Calculations on the (11-20) facet of In2SrP2 (space group P6_3/mmc) (8.3 Å thick film) with DFT-PBE yield a calculated E_g^dir of 0.525 eV. With DFT (LDA), we obtain for the neutral Se_W defect in MoWSeTe3 (space group P3m1) (cell size N_atoms = 24) (remark: doubtful) a total magnetization of the cell of 0.213 Bohr magnetons and a maximum site-projected spin moment of 0.073 Bohr magnetons. Calculations on the W_Re defect in Cs2ReCl6 (cesium hexachlororhenate) (space group Fm-3m) (substitution level 1/4) with DFT (r2SCAN) yield a unit-cell edge length a of 10.35 Å, a ⟨d⟩ from the doped site to its 6 NNs of 2.392 Å and a ΔV_atom/V_atom of -0.005 %. Calculations on a free-standing 2D crystal of SbBiSeTe2 (space group R3m) (3L) with PBE+D3(BJ) (remark: doubtful: the gap is so narrow that the bands may be inverted) yield a hole effective mass m_h* harmonically averaged over directions of 0.315 mₑ. Calculations on a free-standing 2D crystal of ordered CdI1.5Cl0.5 (space group R-3m) (3L) with MS2 yield an average electron effective mass of 0.44 mₑ. With SCAN, we obtain for the neutral Ag_Sb defect in β-MgAgSb (cell size N_atoms = 24) a density of electronic states g(E) within roughly 0.4 eV on either side of the Fermi level of 0.308 states/eV per atom. Calculations on ZnCd2MgS4 (space group P3m1) with DFT-PBEsol yield a unit-cell edge length a of 4.005 Å and a c lattice constant of 13.15 Å. Calculations on the neutral V_Ta defect in TiTa2C3 (space group I4/mmm) (cell size N_atoms = 30) with DFT (r2SCAN) yield a density of electronic states g(E) within roughly 0.4 eV on either side of the Fermi level of 0.226 states/eV per atom. Calculations on the Mn_Co defect (6-fold site) in Co9S8 (nonacobalt octasulfide) (space group Fm-3m) (substitution level 1/18) with PET-OMat-S (machine-learned potential) yield an energy of substitution of -0.1 eV. Calculations on a (110) film of CoSi2 (about 10 Å thick, with Ni for the outermost Co) with DFT-PBE yield a calculated band gap of 0.0 eV. With revPBE, we obtain for a free-standing 2D crystal of SnTiSe4 a density of electronic states g(E) within roughly 0.4 eV on either side of the Fermi level of 0.297 states/eV per atom. Calculations on the (110) facet of SnSSe (space group I4_1md) (5.3 Å thick film) with hybrid DFT (HSE06) yield an ionisation energy of 6.1 eV. With DFT (r2SCAN), we obtain for the N_O defect (3-fold site) in ZnMgGe2O6 (space group R3) (substitution level 1/24) an energy of substitution of 4.9 eV. With rigid-ion Morse (force field), we obtain for the (001) facet of ordered Zr0.5Ti0.5O2 (space group C2/m) (7.2 Å thick film) a surface energy γ of 2.6 J/m2. Calculations on SnGeSi2O8 (space group Pm) with DFT (LDA) yield an average electron effective mass of 0.34 mₑ. Calculations on a neutral H interstitial in GaAl3N4 (space group P-43m) (32-atom cell, from the pure elements) with DFT (LDA) yield a formation energy E_f of 2.9 eV. Calculations on a slab model of the (001) surface of Al2CuMg (approx. thickness 14 Å, Ge instead of the outermost Al) with DFT (LDA) yield an electron work function of 4.7 eV. Calculations on a slab model of the (001) surface of Al2Ti (approx. thickness 12 Å, Ge instead of the outermost Al) with DFT (LDA) yield an electron work function of 4.1 eV. With DFT-PBE, we obtain for the (110) surface of TiCrN2 (space group P4/mmm) (6.2 Å film) a net magnetic moment μ of 0.7 μB/atom. With DFT-PBEsol, we obtain for a slab model of the (110) surface of GaP (gallium phosphide) (approximately 10 Å thick) a unit-cell edge length a of 3.843 Å, a unit-cell parameter b of 5.435 Å, a mean distance to the closest neighbouring atom of 2.335 Å and a vertical distance between the top and bottom atoms of 8.105 Å. Calculations on the (10-10) facet of V2C (divanadium carbide) (space group P-3m1) (12.4 Å thick film) with DFT-PBE (remark: doubtful: it includes the strain energy of another functional's geometry) yield a surface energy γ of 3.4 J/m2. With rSCAN, we obtain for the (0001) facet of lonsdaleite germanium (slab thickness 10.1 Å, H-passivated) a calculated band gap of 0.4 eV. Calculations on the (001) facet of NbTa2Ge6 (space group C222) (13.5 Å thick film) with PW91 yield a DOS at the Fermi level of 0.707 states/eV per atom. With DFT (r2SCAN), we obtain for InBP2 (space group R3m) a formation energy per atom of 0.1 eV per atom.